When the aqueous cleavage of the Ge-Sn bond of GeH3-SnH3 (a cluster model of GeSn) by water (3 further explicit waters, in pure water, direct path with no adduct) is calculated with B3LYP-D4/C-PCM (remark: this method missed its lab check), the free energy rise between the two structures that determine the ωB97M-V barrier (25 °C) is 134.1 kJ/mol. When the aqueous cleavage of the Hf-O bond of Hf(OH)3-OHf(OH)3 (a cluster model of HfO2) by water (3 further explicit waters, in pure water, hydrolysis) is calculated with B3LYP-D4/C-PCM (remark: this method missed its lab check; the metal has fewer neighbors than in many solids, so may react far more easily than its film; the metal may hold too few waters; ωB97M-V's barriers on metals are below measured ones; forms with a further bridge, which can be much lower, were left out), the free energy rise between the two structures that determine the ωB97M-V barrier (25 °C) is 52.5 kJ/mol. We ran B3LYP-D4/C-PCM on the cleavage of the Si-O bond in the hydrogen silsesquioxane model cluster SiH2(OSiH3)-OSiH3 by aqueous OH⁻ (extra explicit waters: 3, etchant: 1 M, mechanism: associative) (remark: this method missed its lab check) and found that its free energy rise between the two structures that determine the ωB97M-V barrier (25 °C) is 47.7 kJ/mol. When the aqueous cleavage of the Si-N bond of Si(NH2)3-N(SiH3)2 (a cluster model of silicon nitride) by HO2⁻ (keeping its O-O bond) (extra explicit waters: 3, etchant: 1 M, mechanism: associative) is calculated with B3LYP-D4/C-PCM (remark: this method missed its lab check; ωB97M-V's Si-N barriers are far below those from measured etch rates), the free energy rise between the two structures that determine the ωB97M-V barrier (25 °C) is 81.8 kJ/mol. When the H3PO4-promoted hydrolytic cleavage of the Si(OH)2-NH bond (Si–N) in cyclic Si(OH)2NH(SiH2NH) (a cluster model for silicon nitride) in water (extra explicit waters: 3, etchant: 1 M, mechanism: associative) is calculated with B3LYP-D4/C-PCM (remark: this method missed its lab check; ωB97M-V's Si-N barriers are far below those from measured etch rates), the free energy rise between the two structures that determine the ωB97M-V barrier (25 °C) is 5.1 kJ/mol. We ran B3LYP-D4/C-PCM on the aqueous oxidation of the Si-Si bond of Si(OH)3-SiH3 (a cluster model of silicon) by H2O2 with NH3 (3 further explicit waters, etchant at 1 mol/L, its parts already together, multistep oxidation) (remark: this method missed its lab check) and found that its free energy rise between the two structures that determine the ωB97M-V barrier (25 °C) is 45.9 kJ/mol. We ran B3LYP-D4/C-PCM on aqueous-phase scission of the gallium–phosphorus bond in GaCl2(H2O)-PH2 (a molecular model for GaP) by HF (3 additional explicit waters, etchant concentration 1 mol/L, via initial coordination of the entering group to the metal) (remark: this method missed its lab check; the metal has fewer neighbors than in many solids, so may react far more easily than its film; the metal may hold too few waters; ωB97M-V's barriers on metals are below measured ones) and found that its free energy rise between the two structures that determine the ωB97M-V barrier (25 °C) is 28.5 kJ/mol. When the acid-hydrolytic rupture of the Si–N linkage of Si(NH2)2F-NHSiH3 (a molecular model of silicon nitride) by H3O⁺ in aqueous media (extra explicit waters: 4, etchant: 1 M, mechanism: associative) is calculated with B3LYP-D4/C-PCM (remark: this method missed its lab check; probably overstates the barrier, as another protonated group would leave first; ωB97M-V's Si-N barriers are far below those from measured etch rates), the free energy rise between the two structures that determine the ωB97M-V barrier (25 °C) is 19.5 kJ/mol.